Simulation summary

We ran HSE06-D3(BJ)//r²SCAN+rVV10 on the reaction O-H* + Ru(EtCp)(dmpd) → O-Ru(EtCp)* + Hdmpd (Ru(EtCp)(dmpd) = (2,4-dimethylpentadienyl)(ethylcyclopentadienyl)ruthenium) at a full inhibitor layer of acetic acid (bound by AcOH + OH* → C2H3O2* + H2O; 0.7 per nm²) on methylated amorphous SiO2 (a model of SiOCH), with 2.8 Si-CH3 and 1.4 OH per nm² (1.45 nm² cell) (remark: not checked against measurements; one patch of a glass that a learned potential made; the slab may have a lower form; the top may be a constrained point on the way into the layer) and found that its transition-state energy (relative to the separated reactants) is 0.95 eV, its activation barrier (from the adsorbed state) is 1.73 eV and its shift of the transition-state energy by the inhibitor (inhibited less uninhibited surface, each at its best site) is 0.62 eV.

We ran ωB97M-V//r²SCAN+rVV10 on the reaction Mo(CO)6 → Mo(CO)5* + CO at a full inhibitor layer of HCOOH (bound by HCOOH + OH* → CHO2* + H2O; 4.5 per nm²), less one molecule per cell, on amorphous Al₂O₃ surface with an OH density of 7.2 nm⁻² (1.11 nm² supercell) (remark: not checked against measurements; one patch of a glass that a learned potential made; the slab has a lower form) and found that its transition-state energy (relative to the separated reactants) is 0.58 eV, its activation barrier (from the adsorbed state) is 1.32 eV, its reaction energy (from the separated reactants to the adsorbed products) is 0.47 eV and its reaction energy (from the separated reactants to the separated products) is 0.65 eV.

We ran r²SCAN+rVV10 on the reaction HfCl4 → HfCl3* + Cl* at a full inhibitor layer of thiophene (bound by thiophene → C4H4S*; 2.5 per nm²), less one molecule per cell, on clean Ru(0001) (1.57 nm² supercell) (remark: not checked against measurements; an unconfirmed saddle) and found that its transition-state energy (relative to the separated reactants) is -2.38 eV and its shift of the transition-state energy by the inhibitor (inhibited less uninhibited surface, each at its best site) is 0.44 eV.

When the reaction WCl5 → WCl4* + Cl* at a full inhibitor layer of butanethiol (bound by BuSH → C4H9* + S* + ½ H2; 2.7 per nm²) on clean W(110) (1.48 nm² supercell) is calculated with r²SCAN+rVV10 (remark: not checked against measurements; the inhibitors move aside, over an unknown barrier; the top may be a constrained point on the way into the layer), the transition-state energy (relative to the separated reactants) is -1.33 eV.

We ran r²SCAN+rVV10 on the reaction [C5H7O2]* + Mo(NMe2)4 → NMe2* + [C5H7O2]Mo(NMe2)3 (Mo(NMe2)4 = tetrakis(dimethylamido)molybdenum) at a full inhibitor layer of acetylacetone (enol) (bound by Hacac + NH2* → C5H7O2* + NH3; 3.4 per nm²), less one molecule per cell, on NH₂/NH-terminated amorphous Si₃N₄ (4.3 NH₂/nm², 4.3 NH/nm²) (1.16 nm² supercell) (remark: not checked against measurements; from a constrained structure, not a true saddle; its edge-sharing tetrahedra may be unusually reactive; one patch of a glass that a learned potential made; the slab has a lower form) and found that its transition-state energy (relative to the separated reactants) is 3.06 eV and its activation barrier (from the adsorbed state) is 4.10 eV.

We ran HSE06-D3(BJ)//r²SCAN+rVV10 on the reaction [C4H9S]* + Ru(tmm)(CO)3 → [C4H9S]Ru(tmm)(CO)2* + CO (Ru(tmm)(CO)3 = tricarbonyl(trimethylenemethane)ruthenium) at a full inhibitor layer of butanethiol (bound by BuSH + OH* → C4H9S* + H2O; 5.2 per nm²) on amorphous InGaZnO₄ surface with an OH density of 6.9 nm⁻² (1.16 nm² supercell) (remark: not checked against measurements; a higher saddle may lie on the way; from a constrained structure, not a true saddle; one patch of a glass that a learned potential made; the slab has a lower form) and found that its transition-state energy (relative to the separated reactants) is 2.67 eV and its activation barrier (from the adsorbed state) is 3.20 eV.

We ran r²SCAN+rVV10 on the reaction HfCl4 → HfCl3* + Cl* at a full inhibitor layer of butanethiol (bound by BuSH → C4H9S* + H*; 4.4 per nm²) on bare NiSi(010) slab cut from the Pnma cell with b as its shortest edge (1.13 nm² supercell) (remark: not checked against measurements; from a constrained structure, not a true saddle; the slab has a lower form) and found that its transition-state energy (relative to the separated reactants) is 0.19 eV, its activation barrier (from the adsorbed state) is 0.81 eV and its shift of the transition-state energy by the inhibitor (inhibited less uninhibited surface, each at its best site) is 1.93 eV.

We ran HSE06-D3(BJ)//r²SCAN+rVV10 on the reaction O-H* + Hf(NEtMe)4 → O-Hf(NEtMe)3* + HNEtMe (Hf(NEtMe)4 = tetrakis(ethylmethylamido)hafnium) at a full inhibitor layer of acetic acid (bound by AcOH + OH* → C2H3O2* + H2O; 6.7 per nm²), less one molecule per cell, on amorphous HfO₂ surface with an OH density of 6.7 nm⁻² (1.19 nm² supercell) (remark: not checked against measurements; a surface atom is drawn up, over an unknown barrier; from a constrained structure, not a true saddle; one patch of a glass that a learned potential made; the true top may be higher) and found that its transition-state energy (relative to the separated reactants) is 0.18 eV and its shift of the transition-state energy by the inhibitor (inhibited less uninhibited surface, each at its best site) is 2.37 eV.

When the reaction Si-O + NH3 → Si-NH2 + H-O of one molecule with one Si-O bond in a-SiO₂ with OH:Si = 1:6 (Si₃₆O₇₅H₆ cell) (one representative site, d(Si–O) = 1.61 Å, ∠Si–O–Si = 134°, attacked Si bound to 4 O, leaving O to 2 Si) is calculated with r²SCAN on r²SCAN+rVV10 geometries (remark: barely checked against measurements; the glass is a bond-switching model; probably about 0.2 eV too low, to judge by coupled cluster on molecules), the transition-state energy (relative to the free gas and the empty glass) is 2.05 eV and the activation barrier (from the molecule's lowest state beside the bond) is 2.23 eV.

When the reaction Hf(OiPr)4 → C12H27HfO4* + H* (by C-H scission; Hf(OiPr)4 = tetraisopropoxohafnium) at a full inhibitor layer of acetylacetone (enol) (bound by Hacac → C5H7O2* + ½ H2; 2.7 per nm²) on clean Cu(111) (1.48 nm² supercell) is calculated with optB88-vdW//r²SCAN+rVV10 (remark: not checked against measurements; an unconfirmed saddle; the inhibitors move aside, over an unknown barrier), the transition-state energy (relative to the separated reactants) is -0.23 eV, the activation barrier (from the adsorbed state) is 1.02 eV and the shift of the transition-state energy by the inhibitor (inhibited less uninhibited surface, each at its best site) is 0.46 eV.